Computed values

At the DFT (PBEsol) level, SOD-zinc monoxide shows a median energy of optical transitions of 6.855 eV.
At the DFT (PBEsol) level, P substituting for S (next to 1 Cu and 3 Ti) in Cu2CoTi3S8 (R-3m) (1 in 16) shows an energy of substitution of 1.45 eV.